Computed values

* Fe1 Ir7 [Fm-3m]: PBEsol (remark: not the ground state) atomic volume 13.8 A^3/atom